Al₄GeLa₂SiZn₂ (space group Amm2)
functional: DFT (r2SCAN)
average distance from Ge to its 5 nearest neighbors: 2.640 Å

CScSeY (space group P3̄m1)
functional: PET-MAD-S 1.6 (machine-learned potential)
Hill shear modulus: 76.49 GPa
Hill-averaged Young's modulus: 182.6 GPa
C11: 197.0 GPa
C12: 46.38 GPa
C13: 46.28 GPa
C33: 223.9 GPa

solid hydrogen peroxide (HO)
functional: DFT (LDA)
remark: doubtful: the cell may not be fully relaxed; without LO-TO splitting
highest-frequency Γ mode without LO–TO splitting: 2524 cm^-1

Al₄As₂Bi₃Ga (space group I4̄m2)
functional: hybrid DFT (HSE06)
calculated minimum direct band gap: 0.635 eV

Cu₃Pt₂ (space group R3̄m), (0001) plane strained biaxially by +2.4%, remaining dimensions unchanged
functional: MEAM (force field)
E_strained − E_unstrained: 20.99 meV/atom
mean in-plane stress (negative in compression): 9.598 GPa

ClSbSr₄Te₂ (space group I4/mmm), ε_biax = -1.2% in the (100) plane
functional: TM
average volume per atom: 34.6 Å³/atom

AgAlSiTe4 (space group I-4)
functional: DFT (r2SCAN)
orientationally averaged effective hole mass (harmonic average): 0.337 m_0
Hill shear modulus: 18.35 GPa
Hill-averaged Young's modulus: 46.13 GPa
C11: 46.62 GPa
C12: 19.33 GPa

NbPdWZr (space group Immm), -1% uniaxial strain parallel to [010]
functional: HSEsol
calculated bandgap energy: 0.00 eV